DFT results

With LDA, we obtain for intermetallic CoNiIn2 (P4/mmm) (+2% biaxial strain in the (100) plane, other dimensions held) a density of states N(E) averaged over approximately E_F ± 0.2 eV of 0.648 states/eV per atom, a ⟨v_F⟩ of 4.092 10⁵ m/s, a near-E_F spin polarization of -1.57 %, a largest atomic spin magnetic moment of 0.446 Bohr magnetons, an elastic strain energy of 11.00 meV atom⁻¹ and a half-trace of the in-plane stress tensor (compression negative) of 6.039 GPa.